Calculated properties

cubic BN, vacancy on the N sublattice, charge +2, spin 1/2, about Td symmetry, nucleus: B with 4 N at 1.54 to 1.61 Å, 2.39 Å from the atom with the most spin, mean of 12 alike by HSE06 (remark: in a test radical the isotropic part was over 25% off the all-electron value) → A(¹¹B) principal value (smallest in magnitude) 2.96 MHz, principal ¹¹B hyperfine coupling constant with the second-largest absolute value 3.12 MHz, ¹¹B hyperfine tensor eigenvalue of largest magnitude 5.21 MHz, core-polarization contribution to the ¹¹B isotropic hyperfine coupling constant -0.39 MHz